Calculated properties

orthorhombic Fe2Co3Al [Cmmm, #65]
functional: r2SCAN
elastic constant (C11): 390 GPa
elastic constant (C12): 77.3 GPa
elastic constant (C13): 148 GPa
elastic constant (C22): 383 GPa
elastic constant (C23): 150 GPa
elastic constant (C33): 321 GPa

FePt12Zn3 [P4/mmm]
functional: r2SCAN
elastic constant (C11): 314 GPa
elastic constant (C12): 197 GPa
elastic constant (C13): 203 GPa
elastic constant (C33): 310 GPa
elastic constant (C44): 103 GPa
elastic constant (C66): 102 GPa

hexagonal SmPtSn [P-62m, #189]
functional: r2SCAN
elastic constant (C11): 189 GPa
elastic constant (C12): 69.5 GPa
elastic constant (C13): 86.9 GPa
elastic constant (C33): 167 GPa
elastic constant (C44): 62.4 GPa

monoclinic BaMg3Al2 [C2/m, #12]
functional: r2SCAN
elastic constant (C44): 25.3 GPa
elastic constant (C55): 28.5 GPa
elastic constant (C66): 32.7 GPa
elastic constant (C15): -7.6 GPa
elastic constant (C25): 1.1 GPa
elastic constant (C35): 3.7 GPa

Ga6Cr4Se15 [Cm]
functional: r2SCAN
elastic constant (C46): 0.7 GPa

orthorhombic Ti (titanium) [Fmmm, #69]
functional: r2SCAN
elastic constant (C11): 137 GPa
elastic constant (C12): 123 GPa
elastic constant (C13): 71.8 GPa
elastic constant (C22): 135 GPa
elastic constant (C23): 37.0 GPa
elastic constant (C33): 168 GPa

CuMgSi2O6 [C2/c]
functional: r2SCAN
remark: elastically unstable
elastic constant (C44): 86.2 GPa
elastic constant (C55): 69.2 GPa
elastic constant (C66): -4.6 GPa
elastic constant (C15): 53.5 GPa
elastic constant (C25): 33.5 GPa
elastic constant (C35): 45.4 GPa

orthorhombic Sr6Co(CN2)2N3 [P21212, #18]
functional: r2SCAN
elastic constant (C11): 117 GPa
elastic constant (C12): 48.0 GPa
elastic constant (C13): 38.0 GPa
elastic constant (C22): 98.0 GPa
elastic constant (C23): 37.2 GPa
elastic constant (C33): 106 GPa

cubic Y4CuAl12 [Im-3m, #229]
functional: r2SCAN
elastic constant (C11): 166 GPa
elastic constant (C12): 42.1 GPa
elastic constant (C44): 61.1 GPa

monoclinic Sr3AgIn3 [C2/m, #12]
functional: r2SCAN
elastic constant (C44): 23.8 GPa
elastic constant (C55): 19.5 GPa
elastic constant (C66): 10.6 GPa
elastic constant (C15): -2.8 GPa
elastic constant (C25): 4.1 GPa
elastic constant (C35): -3.8 GPa

monoclinic CaH2P4O12 [P21/c, #14]
functional: r2SCAN
elastic constant (C44): 23.4 GPa
elastic constant (C55): 30.8 GPa
elastic constant (C66): 26.1 GPa
elastic constant (C15): 0.7 GPa
elastic constant (C25): 0.2 GPa
elastic constant (C35): 11.8 GPa

triclinic C7H7NO5U [P-1, #2]
functional: r²SCAN+rVV10
elastic constant (C44): 7.0 GPa
elastic constant (C55): 12.4 GPa
elastic constant (C66): 16.2 GPa
elastic constant (C14): -3.6 GPa
elastic constant (C15): -3.1 GPa
elastic constant (C16): -8.8 GPa

ZnBeSe2 [I-42d]
functional: r2SCAN
elastic constant (C11): 111 GPa
elastic constant (C12): 53.9 GPa
elastic constant (C13): 53.4 GPa
elastic constant (C33): 106 GPa
elastic constant (C44): 53.7 GPa
elastic constant (C66): 54.3 GPa

monoclinic Ca2BN [C2/m, #12]
functional: r²SCAN+rVV10
elastic constant (C11): 57.1 GPa
elastic constant (C12): 16.2 GPa
elastic constant (C13): 23.5 GPa
elastic constant (C22): 98.0 GPa
elastic constant (C23): 15.0 GPa
elastic constant (C33): 178 GPa

SrAs2 [P21/m]
functional: r²SCAN+rVV10
elastic constant (C46): 6.0 GPa

monoclinic AuSbAs2 [C2/m, #12]
functional: r2SCAN
elastic constant (C46): -4.2 GPa